Simulation summary

DD-RSH-CAM gives Pd in an interstitial position (Pdᵢ) in corundum (Al₂O₃) (remark: a further charge may be stable; a lower state may be missing; the guest may have taken a host atom's site; this method missed its lab check) a highest stable charge state of 4 e.
ωB97M-V//ωB97X-D3(BJ) predicts that dissociative ionization of gas-phase SnFI₃ by electron impact to give SnI₃⁺ + F + 2e⁻ (remark: not checked against measurements) has a 0 K thermochemical limit for the reaction of 12.21 eV.